Simulation summary

[r2SCAN meta-GGA] Ag₂CaF₈ (I422, No. 97): vibrational free energy (50 K) = 50 meV/atom, vibrational free energy (100 K) = 47 meV/atom, vibrational free energy (200 K) = 32 meV/atom, vibrational free energy (298 K) = 9 meV/atom, vibrational free energy (600 K) = -101 meV/atom, vibrational free energy (1000 K) = -304 meV/atom